ordered Cd0.2Mg0.4Zn0.4Se [R3m] by r²SCAN+SOC → calculated direct gap E_g,dir 1.705 eV